Calculated properties

We ran GGA-PBEsol on GeTe2 (Fdd2) (+3% biaxial strain in the (001) plane) and found that its calculated bandgap is 0.48 eV. In experiments on GeTe2 (amorphous), the optical gap is 0.85 eV (film, as-deposited, 100 nm thick, Tauc plot).
When TiVW (P4/nmm) is calculated with GGA-PBEsol, the calculated bandgap is 0.00 eV.
When tetragonal FSeY (P4/nmm) is calculated with mBEEF, the calculated bandgap is 1.73 eV.
We ran GGA-PBEsol on CaZn2As2 (P-3m1) (-3% biaxial strain in the (0001) plane, other dimensions held) and found that its calculated bandgap is 0.58 eV.
We ran r²SCAN on monoclinic AsSc2Te (C2/m) and found that its calculated bandgap is 0.00 eV.
We ran WC on SrPtZnAl2 (I4mm) and found that its calculated bandgap is 0.00 eV.
We ran HSE06+D3(BJ) on rhombohedral In5N4 (R-3m) (in the unit cell of Sc5N4) and found that its calculated bandgap is 0.00 eV.
We ran HSE on orthorhombic N4YZr3 (Cmmm) and found that its calculated bandgap is 0.00 eV.